Simulation summary

| Formula | Space group | System | Theory | Remark | Result |
|---|---|---|---|---|---|
| SiMe3(NMe2) adsorbed on amorphous HfO2 with 6.7 OH per nm² | - | molecular adsorbate, areal density 0.84 nm⁻² | HSE06-D3//r2SCAN+rVV10 | not checked against measurements; one small patch, and a learned potential made the glass | energy of adsorption, negative when adsorption is favorable -1.29 eV |
| aqueous oxidation of the Si-Si bond of Si(OSiH3)2(SiH3)-SiH3 (a cluster model of silicon under its native oxide) by HO2⁻ | - | 1 M etchant, +3 explicit H2O, multi-step oxidation | ωB97M-V/SMD//B3LYP-D4 | this method missed its lab check; the change with temperature is unreliable; rough, as its top isn't a saddle | Gibbs free energy barrier at 80 °C (largest rise from the reactants or any preceding minimum) 34.2 kJ mol⁻¹; log10 of the reaction rate per bond in 1/s from the Eyring equation at 80 °C with 1 M etchant 7.8 |
| Al(CH3CH(CH2)CH3)2(EtCp) adsorbed on Al-terminated RuAl(100) | - | - | rev-vdW-DF2 | - | shortest Al_ads–Al_surf distance 2.52 Å; shortest Al–Ru bond length between adsorbate and surface 2.71 Å; shortest C–Al bond length between adsorbate and surface 2.08 Å; max. Al-C bond length (adsorbate) 2.43 Å; max. C-C bond length (adsorbate) 1.58 Å |
| aqueous conversion of [Ce(C2H4O2)(OH)(H2O)7]³⁺ (capped square antiprismatic, singlet, ligand bound by 1 carboxyl O, protonated at carboxyl O) to [Ce(C2H4O2)(OH)(H2O)6]³⁺ (square antiprismatic, singlet, ligand bound by 1 carboxyl O, protonated at carboxyl O) | - | balanced by liquid water; ligand, in any protonation state: acetate | PBE0-D3(BJ)/SMD//B3LYP-D4 with no outer waters | not checked against measurements | standard-state Gibbs free energy change (25 °C) 2.1 kJ mol⁻¹ |
| CH3CH(CH3)NC(CH3)NC(CH3)CH3(ads) → CH3CH(CH3)NC(CH3)NC(CH2)CH3(ads) + H(ads) on CoSi(100) with mixed Co/Si termination | - | - | optB88-vdW//rev-vdW-DF2 | the same calculation in rev-vdW-DF2 missed its lab check | activation energy (Ea) relative to the adsorbed reactant state 0.39 eV; apparent activation barrier, referenced to the gas-phase reactant -2.37 eV |
| Sn(NMe2)4 adsorbed on a free sheet of graphene | - | molecular adsorbate, areal density 0.77 nm⁻² | r2SCAN+rVV10 | - | total Bader charge summed over the adsorbate atoms, net of nuclear charge 0.01 e; work function shift upon adsorption -0.20 eV |
| hexagonal vanadium aluminum carbide (V2AlC) | P63/mmc, no. 194 | slip by 1/3[11-20] on (0001), cut between adjacent atomic planes with a spacing of 2.16 Å | PBEsol on r2SCAN geometries | not checked against measurements | unstable stacking fault energy γ_usf with relaxation only normal to the slip plane 1740 mJ/m² |
| cleavage of the Si–N bond of the silicon nitride cluster model Si(NHSiH3)(NH2)2-NHSiH3 by HF in aqueous solution | - | plus 3 explicit H2O, etchant conc. 1 M, proceeding associatively | r2SCAN-D4/SMD//B3LYP-D4 | this method missed its lab check; the change with temperature is unreliable; probably overstates the barrier, as another protonated group would leave first; ωB97M-V's Si-N barriers are far below those from measured etch rates | log10 of the reaction rate per bond in 1/s from the Eyring equation at 80 °C with 1 M etchant 4.4 |
| clean Cu(111) | - | reaction Ru(EtCp)2 → C14H17Ru* + H* (by C-H scission; Ru(EtCp)2 = bis(ethylcyclopentadienyl)ruthenium) at a full inhibitor layer of pivalic acid (bound by tBuCOOH → C5H9O2* + ½ H2; 3.4 per nm²), less one molecule per cell,, at a gas pressure of 10 Pa, in a 1.48 nm² simulation cell | transition-state theory on rev-vdW-DF2//r2SCAN+rVV10 | not checked against measurements; assumes that the H is carried off; the inhibitors move aside, over an unknown barrier; with estimated vibrations | lg(r_net / s⁻¹) per site, competing pathways excluded, T = 150 °C -8.6; lg(r_net / s⁻¹) per site, competing pathways excluded, T = 250 °C -7.1; lg(r_net / s⁻¹) per site, competing pathways excluded, T = 350 °C -6.0 |
| gaseous NiBr(NH2)⁻ | - | doublet, anion of: amidobromonickel | ωB97X-D3(BJ) | - | Ni–Br distance 2.311 Å; Ni–N distance 1.829 Å; Br-Ni-N bond angle 180 deg |
| *COOH → *CO2 + *H over Mo(321) | - | - | rev-vdW-DF2 | not checked against measurements | ΔEr (each adsorbed species calculated separately) -1.23 eV |
| hexagonal cadmium selenide (CdSe) | P63mc, no. 186 | slip by 1/3[-12-10] on (10-10), slip plane in the smaller of the interplanar spacings, 1.25 Å | HSE06 on r2SCAN geometries | not checked against measurements | unstable stacking fault energy γ_usf with relaxation only normal to the slip plane 844 mJ/m² |
| Pd(111) substrate with a pseudomorphic Au coating | - | - | RPBE | the same calculation in r2SCAN+rVV10 missed its lab check on wetting; the program warned about an electronic state; the slab's magnetism may be an artefact | energy change per atom on transferring metal from its unstrained bulk to monolayer 1 (negative when it wets) -0.32 eV; ΔE per atom for adding monolayer 2 from unstrained bulk metal -0.02 eV; ΔE per atom for adding monolayer 3 from unstrained bulk metal 0.06 eV; areal energy cost of depositing the first monolayer from the bulk metal (negative if favorable) -0.74 J/m^2; −E_ads per atom for the first monolayer, relative to free atoms (positive = bound) 2.77 eV; subsurface burial energy of the first monolayer, per atom (negative if burial is favored) 0.23 eV |
| (001)-oriented polar orthorhombic Hf0.5Zr0.5O2 (space group Pca2_1) between short-circuited (110)-oriented molybdenum electrodes | - | 8 cation planes thick, ordered alloy, bcc Mo strained to fit the film, single domain, polarization counted from cubic fluorite, with Si in place of all the outermost cations at its top interface, polarized away from the top interface | LDA on r2SCAN+rVV10 geometries | not checked against measurements | internal electric field along the film normal (positive along the polarization) -0.2 MV/cm |
| amorphous SiO2 with 4.1 OH/nm² | - | reaction O-H* + Hf(MeCp)2Me(OMe) → O-Hf(MeCp)2(OMe)* + CH4 (Hf(MeCp)2Me(OMe) = methoxo(methyl)bis(methylcyclopentadienyl)hafnium), at a gas pressure of 10 Pa, in a 1.45 nm² simulation cell | transition-state theory on HSE06-D3(BJ)//r2SCAN+rVV10 | r2SCAN+rVV10 missed its lab check on sticking probabilities; a lower path may exist; one patch of a glass that a learned potential made; the reference surface relaxed to a lower form; the slab has a lower form; with estimated vibrations | lg(r_net / s⁻¹) per site, competing pathways excluded, T = 150 °C 2.4; lg(r_net / s⁻¹) per site, competing pathways excluded, T = 250 °C 3.6; lg(r_net / s⁻¹) per site, competing pathways excluded, T = 350 °C 2.7; lg(r_net / s⁻¹) per site, competing pathways excluded, T = 450 °C 1.9 |
| a-Si3N4 slab terminated by NH2 (4.3 nm⁻²) and NH (4.3 nm⁻²) | - | reaction [C4H11O3Si]* + Mo(CO)6 → [C4H11O3Si]Mo(CO)5* + CO at a full inhibitor layer of butyltrihydroxysilane (bound by Si(nBu)(OH)3 + NH2* → SiC4H11O3* + NH3; 3.4 per nm²), slab cell with a surface area of 1.16 nm² | rev-vdW-DF2//r2SCAN+rVV10 | not checked against measurements; its edge-sharing tetrahedra may be unusually reactive; one patch of a glass that a learned potential made; the separated products may be too high; the slab has a lower form | reaction energy including product desorption, relative to the separated reactants 1.40 eV |
| N dopant at the O site of amorphous In-Ga-O with cation ratio In:Ga = 1:5 | - | O site, originally CN = 3 with r(O–Ga) = 1.84, 1.90, 1.98 Å | HSE06 | a learned potential made the glass; not checked against measurements, and a related check on crystals missed; a single hole may be bound too weakly; one site in one model; includes a lasting rearrangement of the glass | correlation energy U -0.32 eV |
| gaseous HC3N | - | name: cyanoacetylene | r2SCAN-D4//ωB97X-D3(BJ) | this method's mean absolute error is over its lab check's limit | vertical ionization potential 11.40 eV; adiabatic EA 0.42 eV |
| reaction [Si(C3H2O4)(C3H3O4)(OH)(H2O)2](aq) ⇌ [Si(C3H2O4)2(OH)(H2O)]⁻(aq) + H2O + H⁺(aq) | - | ligand, in any protonation state: malonate | ωB97M-V/SMD//B3LYP-D4 with no outer waters and a literature proton hydration energy | this method missed its lab check; the method's mean absolute error on like measurements is 4.1 log units | pK_a at 25 °C -8.4; ΔrG° at 25 °C -48.1 kJ mol⁻¹ |
| gaseous TaF5(PH3) | - | name: pentafluoro(phosphine)tantalum | ωB97M-V//ωB97X-D3(BJ) | not checked against measurements | vertical ionization potential 12.00 eV; adiabatic ionization energy (cation is a weakly bound complex of fragments) 9.84 eV; vertical electron affinity (VEA) 0.17 eV; adiabatic EA 0.90 eV; VDE (anion) 1.75 eV |
| the gas-phase oxidative addition RhCl(CO)2 + SiH2Cl2 → Rh(SiH2Cl)Cl2(CO)2 | - | - | ωB97X-D3(BJ) | - | partial charge on the product's rhodium atom (Hirshfeld scheme) 0.27 e |
| Co(0001), with a full layer of H in fcc hollows | - | reaction SiMe3(NMe2) → C5H14NSi* + H* (by C-H scission; SiMe3(NMe2) = (dimethylamino)trimethylsilane), 0.84 nm² cell | r2SCAN+rVV10 | this method missed its lab check on barriers | ETS − EIS, with the adsorbed state as initial state (IS) 1.98 eV; transition-state energy referenced to the reactants at infinite separation 1.34 eV |
| Σ5 (310) symmetric tilt grain boundary about the [001] axis in L12 Al3Sc, with Ti substituting for Al | - | solute coverage of 0.95 nm⁻² | r²SCAN | not checked against measurements | minimum E_seg with respect to an equivalent bulk Al3Sc site (negative if bound) -1.29 eV |
| gas-phase reaction Ge(NMe2)(OH)3 → Ge(NMe2)(OH)2 + OH | - | - | CCSD(T)//PBE0-D3(BJ) | not checked against measurements | BDE_298 440.3 kJ mol⁻¹ |
| α-Al2O3 | R-3c | P on O's site, net spin 0 μB at charge +3 and 1 μB at charge +2, in a metastable form at charge +2 | HSE06 | it has rearranged away from the named sites; one charge is never the lowest (negative U); such values missed their lab check | 0 K emission peak width (FWHM) for capture of a CBM electron by the +3 charge state 0.54 eV; PL FWHM (0 K, hole capture, initial charge +2) 0.57 eV |
| adsorbed rhodium cluster of 4 atoms on clean α-MoO3(010) | - | most favorable adsorption geometry found, cluster unreacted with the surface | PBEsol | the same calculation in r2SCAN+rVV10 missed its lab check; may include a change of the surface itself; an atom lies within the surface | ΔE for detaching one adatom to infinite separation on the surface 0.88 eV |
| the gas-phase reaction [WH5]2 → 2 WH5 | - | - | PBE0-D3(BJ) | not checked against measurements | enthalpy of dissociation at 298 K 375.7 kJ mol⁻¹; ΔS(298 K, 1 bar) for the reaction 198 J/(mol K) |
| slab model of the tetragonal ZrO2 (001) surface (P42/nmc, free-standing, 8 cation layers) | - | 2 adsorbed H2O per face per 26 Å² surface unit cell, indices based on a 3.6 × 3.6 × 5.2 Å unit cell | r2SCAN+rVV10 | this method missed its lab check; it may have no barrier to the lower form; only metastable | surface formation energy (mean of both faces, relative to the crystal and free H2O at 0 K) 0.20 J/m^2; adsorption energy per H2O relative to the bare film (negative if favorable) -1.171 eV |
| cubic Au | Fm-3m, no. 225 | Ca on Au's site at the intrinsic stacking fault on (111) | r2SCAN (VASP) | this method missed its lab check | change in fault energy per 1% of sites, estimated for a dilute random solid solution -0.9 mJ/m² |
| gas-phase dissociation MeCN⁺ → CN⁺ + CH3 | - | parent molecule: acetonitrile | ωB97M-V//ωB97X-D3(BJ) | not checked against measurements | fragmentation energy at 0 K 7.51 eV |
| gaseous BHCl2⁻ | - | doublet, anion of: dichloroborane | ωB97X-D3(BJ) | - | harmonic frequency 1 of 6 (lowest to highest) 238 1/cm; harmonic frequency 2 of 6 (lowest to highest) 581 1/cm; harmonic frequency 3 of 6 (lowest to highest) 646 1/cm; harmonic frequency 4 of 6 (lowest to highest) 733 1/cm; harmonic frequency 5 of 6 (lowest to highest) 995 1/cm; harmonic frequency 6 of 6 (lowest to highest) 2530 1/cm |
| zinc-blende GeSi | F-43m | I on Ge's site, with the pure elements as reservoirs | HSE06 | not checked against measurements | defect formation energy E^f for a mid-gap Fermi level 4.14 eV; thermodynamically stable charge state at EF = E_VBM + Eg/2 1 e; formation energy at the VBM for charge state +2 3.25 eV; formation energy at the VBM for charge state +1 3.60 eV; formation energy at the VBM for charge state 0 4.49 eV; formation energy at the VBM for charge state -1 5.51 eV |